First-principles data

With HSE, we obtain for a bismuth-on-aluminum substitution in ScAl7N8 [Cm, monoclinic] (alloy with ordered site occupancy, 2a crystallographic site with 4 adjacent nitrogen atoms, 1.91 Å away on average) (remark: spin-orbit coupling matters here, and is left out; the host's gap may be too narrow) an E(+/2+) - E_VBM of 1.81 eV, an E_CBM - E(+/2+) of 3.53 eV, an E(0/+) - E_VBM of 2.31 eV and an E_CBM - E(0/+) of 3.03 eV.

Calculations on W on the Hf site with a neighbouring S vacancy in a free-standing 1T-HfS2 monolayer with dielectric-dependent range-separated hybrid r2SCAN (remark: such values missed their lab check) yield an E(+/2+) - E_VBM of 1.20 eV, an E_CBM - E(+/2+) of 1.85 eV, a (+2/+1) transition level referenced to vacuum of -6.29 eV, an E(0/+) - E_VBM of 2.17 eV, an E_CBM - E(0/+) of 0.88 eV and a (+1/0) transition level referenced to vacuum of -5.32 eV.

With DD-RSH-CAM, we obtain for an As atom occupying an O lattice site (As_O) in B-Ta2O5 [#15] (Wyckoff position 8f, coordinated by 2 Ta at 1.92 Å on average) (remark: an unsure finite-size correction; this method missed its lab check) an E(5+/7+) - E_VBM of 2.64 eV and an E_CBM - E(5+/7+) of 3.00 eV.

With r2SCAN+rVV10 with HSE06 band edges, we obtain for P on Ga's site in GaAlSb2 [P-4m2] (an ordered alloy) (remark: spin-orbit coupling matters here, and is left out) an E(0/+) - E_VBM of 0.61 eV and an E_CBM - E(0/+) of 0.49 eV.

Calculations on a H interstitial defect (H_i) in GaP (total spin moment of 1 μB in the 0 charge state and 0 μB in the -1 charge state, with a metastable structure in the 0 charge state) with HISS (remark: one charge is never the lowest (negative U); this method missed its lab check) yield an E(-/0) - E_VBM of 0.96 eV and an E_CBM - E(-/0) of 1.59 eV.

With r2SCAN with HSE06 band edges + a hydrogenic model with r2SCAN's band mass, we obtain for a Be atom occupying a Ga lattice site (Be_Ga) in cubic ordered Ga0.875Al0.125As [#216] (chemically ordered alloy, 4a site, 4 As neighbors, mean bond length 2.46 Å) (remark: spin-orbit coupling matters here, and is left out; this method missed its lab check) an E(-/0) - E_VBM of 0.04 eV and an E_CBM - E(-/0) of 1.45 eV.

With DD-RSH-CAM, we obtain for an Au interstitial defect (Au_i) in C-type Sc2O3 (remark: a lower state may be missing; spin-orbit coupling matters here, and is left out; less sure for a partly filled d or f shell; the host's gap may be too wide; this method missed its lab check) an E(2+/3+) - E_VBM of 1.82 eV, an E_CBM - E(2+/3+) of 5.46 eV, an E(+/2+) - E_VBM of 2.27 eV, an E_CBM - E(+/2+) of 5.00 eV, an E(-/+) - E_VBM of 4.75 eV and an E_CBM - E(-/+) of 2.53 eV.

With HSE06 + a hydrogenic model with r2SCAN's band mass, we obtain for a Sb atom occupying a S lattice site (Sb_S) in tungstenite (WS2) [#194] (remark: not checked against measurements) an E(-/0) - E_VBM of 0.09 eV and an E_CBM - E(-/0) of 1.50 eV.